{"compound": "Ga₆Al₂P₅As₃", "space_group": "Pm, No. 6", "system": "neutral interstitial P, 32-atom supercell", "method": "r2SCAN", "largest shift of a host atom [Å]": 1.086}